First-principles data

According to r²SCAN ΔSCF on r²SCAN+rVV10 geometries, a C atom (bonded to 2 C and O) of intact adsorbed acetylacetone (enol) on adsorbate-free Si(100) with buckled Si-Si dimers in a p(2×2) arrangement (adsorbed at a surface density of 0.85 × 10¹⁴ per cm²) (remark: at best metastable, as a reacted form is lower; less sure, as electrons probably drifted into a level that the hole pulls down) has a core-level C 1s binding energy (from the vacuum level of the adsorbate-free surface, calibrated to one measured line) of 291.03 eV.

At the ωB97M-V//ωB97X-D3(BJ) level, gaseous Ta(iPr)F4 (name: tetrafluoro(isopropyl)tantalum) (remark: not checked against measurements) shows a vertical ionization energy of 10.47 eV, an adiabatic ionization energy of 8.99 eV, a vertical electron affinity of 0.38 eV, an adiabatic electron affinity of 0.98 eV and an anion vertical detachment energy of 1.93 eV.

At the detailed balance with unit sticking on rev-vdW-DF2 level, CH₃CHO* on Si-terminated CoSi₂(111) (remark: this method missed its lab check on binding energies) shows a log10 of the desorption rate constant in s⁻¹ (200 °C) of 7.7, a log10 of the desorption rate constant in s⁻¹ (300 °C) of 9.5 and a log10 of the desorption rate constant in s⁻¹ (400 °C) of 10.7.

According to r²SCAN+rVV10//rev-vdW-DF2, the reaction 1/2 [RuCl4]2(g) + 4 HI(g) → Ru(s) + 2 I2(g) + 4 HCl(g) (remark: this method missed its lab check, putting depositions too far uphill) has an electronic reaction energy of -1.04 eV, a reaction free energy with each gas at 1 bar (200 °C) of -1.83 eV, a reaction free energy with each gas at 1 bar (300 °C) of -2.01 eV and a reaction free energy with each gas at 1 bar (400 °C) of -2.18 eV.

According to r2SCAN, interstitial Zn in IGZO [P2/m, monoclinic] (Ga and Zn arranged in rows, +2 charge state, 6-fold oxygen-coordinated In site, bond lengths 2.17 to 2.23 Å) (remark: such values missed their lab check; metastable, as the same atoms form a lower defect) has an initial-state O 1s binding-energy shift from the perfect crystal (mean over 2 atoms 2.1 Å from the defect's centre) of 1.02 eV, an initial-state O 1s binding-energy shift from the perfect crystal (one atom 2.3 Å from the defect's centre) of 0.91 eV, an initial-state O 1s binding-energy shift from the perfect crystal (mean over 2 atoms 2.4 Å from the defect's centre) of 0.99 eV, an initial-state O 1s binding-energy shift from the perfect crystal (one atom 2.5 Å from the defect's centre) of 0.96 eV, an initial-state O 1s binding-energy shift from the perfect crystal (one atom 3.2 Å from the defect's centre) of 1.12 eV and an initial-state O 1s binding-energy shift from the perfect crystal (one atom 3.3 Å from the defect's centre) of 1.04 eV.

According to r2SCAN, an O atom (bonded to 2 Ga and 1 Zn; to 1 In, 2 Ga and 1 Zn without the defect; 3.78 Å from the defect) at interstitial H (charge +1; as a hydroxyl; nearest metals In at 2.6 Å, In at 2.7 Å, In at 2.8 Å, Ga at 2.8 Å and In at 3.0 Å) in In-Ga-Zn oxide (amorphous, 3:1:1 metal atomic ratio) (remark: such values missed their lab check; a learned potential made the glass) has a quadrupole coupling C_Q of ¹⁷O of 4.85 MHz and a field-gradient asymmetry η of 0.28.

According to HSE06 on r²SCAN+rVV10 geometries, wurtzite Zn₀.₆₇Mg₀.₃₃O doped with 8.33% Sr on the cation sites (zero stress, single Zn₂₈Mg₁₆Sr₄O₄₈ SQS, homogeneous polarization switching via the nonpolar h-BN-like phase) (remark: not checked against measurements) has a switching barrier of 85.0 meV per formula unit.

At the CCSD(T)//ωB97X-D3(BJ) level, the gas-phase dissociative electron attachment e⁻ + Zr(OMe)3 → Zr(OMe)2 + OCH3⁻ (remark: not checked against measurements; a ground state's spin is unsure) shows a thermochemical threshold energy at 0 K of 3.69 eV.

According to ωB97M-V//ωB97X-D3(BJ), the gas-phase dissociative electron attachment e⁻ + SiH3CH2SiH2Me → SiH3CH2SiHCH3⁻ + H (parent molecule: 1,3-disilabutane) (remark: not checked against measurements) has a thermochemical threshold energy at 0 K of 2.67 eV.

At the r2SCAN level, wurtzite Al0.67Sc0.33N with Ga on 8.33% of the cation sites ((0001) film at -2% biaxial strain, one quasi-random Al28Sc16Ga4N48 cell) (remark: the same calculation in r2SCAN+rVV10 missed its lab check) shows an optical permittivity perpendicular to c of 5.02 and an optical permittivity along c of 5.23.

At the B2GP-PLYP-D3(BJ)//ωB97X-D3(BJ) level, the gas-phase dissociative ionization e⁻ + SiF(NMe2) → SiF⁺ + NMe2 + 2 e⁻ (remark: not checked against measurements) shows a thermochemical threshold energy at 0 K of 11.51 eV.

At the harmonic transition-state theory on r²SCAN+rVV10//rev-vdW-DF2 level, EtCp(ads) + O(ads) → cyclo[C(CHCH₃)CHCHCHCH](ads) + OH(ads) on Co(0001) (remark: the same calculation in rev-vdW-DF2 missed its lab check on barriers) shows a log10 of the forward rate constant in s⁻¹ (200 °C, per site at unit coverages) of 4.4, a log10 of the forward rate constant in s⁻¹ (300 °C, per site at unit coverages) of 5.9, a log10 of the forward rate constant in s⁻¹ (400 °C, per site at unit coverages) of 6.9 and a log10 of the backward rate constant in s⁻¹ (300 °C, per site at unit coverages) of 5.9.